Calculated properties

formula, space group, case, functional, remark, result
the C54 TiSi2(001) / 7.7 Cl atoms per nm² / bcc Mo(110) junction, -, "listed from the bottom up, matched at 4:11 surface cells, strained by up to 2%, each crystal's close-packed rows turned from the last one's by 13°, with a the shortest axis and c the longest", PBEsol, the same calculation in r2SCAN missed its lab check; an idealized interface; the parted faces rebuild; a lower structure may exist, work of separation W_sep at the weakest plane 1.21 J m-2
"a-InGaZnO4 (low density, 5.24 g/cc)", -, "O atom (bonded to 1 In and 2 Ga; 3.03 Å from the defect) at interstitial H (charge +1; as a hydroxyl; nearest metals Ga at 2.4 Å, Zn at 2.5 Å, Ga at 2.7 Å, Ga at 3.4 Å and Zn at 3.5 Å)", r2SCAN, "such values missed their lab check; a learned potential made the glass; the sign means little, as η is near 1", oxygen-17 quadrupolar coupling C_Q -3.48 MHz; quadrupole asymmetry parameter η 0.95
HfSiO4, I41/amd, "interstitial H, charge +1, atom: Si with 4 O at 1.60 to 1.71 Å, 2.2 Å from the defect", r2SCAN, -, QTAIM atomic charge of Si in the ground state 3.18 e; Δq_Bader(Si) relative to the pristine bulk -0.01 e
WC-type TaN, -, H_{N}, PBEsol, not checked against measurements, "V_rel 1.1 Å^3; slope of the defect formation energy versus biaxial strain in the (001) plane (tensile positive) -57 meV/%; lowest slope of formation energy vs. tensile strain among defect orientations, uniaxial stress along [100] -55 meV/%; strain sensitivity of the defect formation energy under [100] uniaxial tensile stress, signed maximum over orientations 49 meV/%"
electron-attachment-induced fragmentation of vapor-phase RhCl3 into RhCl2⁻ and neutral Cl, -, -, PBE0-D3(BJ)//ωB97X-D3(BJ), not checked against measurements; a ground state's spin is unsure, thermochemical threshold at 0 K -1.17 eV
gas-phase ligand-exchange reaction WCl6 + Al(CH3)3 → W(CH3)Cl5 + Al(CH3)2Cl, -, -, transition-state theory with Eckart tunneling on PW6B95-D3(BJ)//ωB97X-D3(BJ), not checked against measurements, log₁₀ of the rate coefficient in cm³ molecule⁻¹ s⁻¹ at 100 °C in the high-pressure limit -22.4; log₁₀ of the rate coefficient in cm³ molecule⁻¹ s⁻¹ at 200 °C in the high-pressure limit -20.8; log₁₀ of the rate coefficient in cm³ molecule⁻¹ s⁻¹ at 300 °C in the high-pressure limit -19.7; log₁₀ of the rate coefficient in cm³ molecule⁻¹ s⁻¹ at 400 °C in the high-pressure limit -18.9
clean Ru(0001) surface, -, "reaction AlCl3 → AlCl2* + Cl* at a full inhibitor layer of (dimethylamino)trimethylsilane (bound by SiMe3(NMe2) → SiC5H14N* + ½ H2; 1.9 per nm²), less one molecule per cell,, surface cell area 1.57 nm²", r²SCAN+rVV10, not checked against measurements, "reaction energy before product desorption, relative to the separated reactants -3.20 eV"
amorphous HfO2 with 6.7 OH per nm², -, "tetrakis(dimethylamido)hafnium adsorbed on a full inhibitor layer of butylamine (bound by BuNH2 + OH* → C4H10N* + H2O; 4.2 per nm²), less one molecule per cell,, 1.19 nm² cell", rev-vdW-DF2//r²SCAN+rVV10, "not checked against measurements; one patch of a glass that a learned potential made; the adsorbed precursor has a lower state, perhaps behind a barrier", non-dissociative adsorption energy (negative if bound) -0.76 eV
gas-phase reaction Si(nPr)(OMe)3 + HF → SiF(OMe)3 + C3H8, -, -, transition-state theory on ωB97M(2)//PBE0-D3(BJ), not checked against measurements; the barrier from the reactants' complex may be much higher, log10 of the reaction frequency per molecule (s⁻¹) in 100 Pa of co-reactant at 200 °C -13.5; log10 of the reaction frequency per molecule (s⁻¹) in 100 Pa of co-reactant at 300 °C -10.7; log10 of the reaction frequency per molecule (s⁻¹) in 100 Pa of co-reactant at 400 °C -8.8
clean Cu(111) surface, -, "reaction [C2F3O2]* + HfCl4 → Cl* + [C2F3O2]HfCl3* at a full inhibitor layer of CF3COOH (bound by CF3COOH → C2O2F3* + ½ H2; 6.1 per nm²), less one molecule per cell,, 1.48 nm² surface unit cell, gas-phase pressure of 10 Pa", transition-state theory on r²SCAN+rVV10, "not checked against measurements; from a constrained structure, not a true saddle; the product can fall back, so it assumes a further step that takes 1 s; the top may be a constrained point on the way into the layer; with estimated vibrations", "log₁₀ of the net reaction rate per surface site (s⁻¹) at 150 °C, side reactions ignored 0.9; log₁₀ of the net reaction rate per surface site (s⁻¹) at 250 °C, side reactions ignored -1.6; log₁₀ of the net reaction rate per surface site (s⁻¹) at 350 °C, side reactions ignored -3.2"
reaction IrOF4(g) + e⁻ → IrF4(g) + O⁻(g), -, -, B2GP-PLYP-D3(BJ)//ωB97X-D3(BJ), not checked against measurements, thermochemical threshold at 0 K 1.61 eV
zero-bias junction of w-Al0.67Sc0.33N(0001) with Co-terminated CoAl(001) on both sides, -, "film thickness: 8 cation planes, alloy order: zigzag minority-cation chains, electrodes: CsCl-type CoAl strained to the film, interfaces: abrupt, single domain", r²SCAN+rVV10, not checked against measurements, lower principal epitaxial strain of the electrode on the film (tensile positive) 0.1 %; upper principal value of the electrode's lattice-mismatch strain when fitted to the film (positive if stretched) 4.5 %
Ru2Si, Pnma, "jump of one host Ru atom into a neighboring Ru vacancy, 2.73 Å jump with fractional vector 0.15, 0, -0.35, from the 4c Ru site whose nearest neighbor is Si at 2.45 Å to the 4c Ru site whose nearest neighbor is Si at 2.44 Å", RPBE + a wind-force scattering model, the same calculation in r2SCAN missed its lab check; the calculated sign isn't robust; its sign is often wrong in transition metals, "K (= Z*_w·ρ, j ∥ jump direction, negative along the electron flow) -13 μΩ cm"
Al(Me-amd)I adsorbed on Al/Co-terminated CoAl(110), -, "Me-amd: N,N'-dimethylacetamidinate", RPBE//rev-vdW-DF2, the same calculation in rev-vdW-DF2 missed its lab check; a bond is so stretched that an adsorbate may be little more than its pieces, "ΔE_f (vs. Al(s), CH4(g), NH3(g), HI(g), H2(g)) 1.69 eV"
Gd in place of Ga at the 180° domain wall on (10-10) in wurtzite GaN, -, "the zigzag inversion boundary IDB*, charge 0, one defect per 99 Å² of wall", LDA on r²SCAN+rVV10 geometries, not checked against measurements, "defect–wall interaction energy, with attraction counted as positive 0.139 eV; energy difference between the two domains (absolute value) 0.000 eV"
SiHF(ads) → SiF(ads) + H(ads) on Si-terminated NiSi2(111), -, -, harmonic transition-state theory on r²SCAN+rVV10//rev-vdW-DF2, the same calculation in rev-vdW-DF2 missed its lab check on barriers, log10 of the forward rate constant in s⁻¹ at 200 °C 9.6; log10 of the forward rate constant in s⁻¹ at 300 °C 10.2; log10 of the forward rate constant in s⁻¹ at 400 °C 10.7; log10 of the reverse reaction rate per site in s⁻¹ at unit coverages and 300 °C 10.0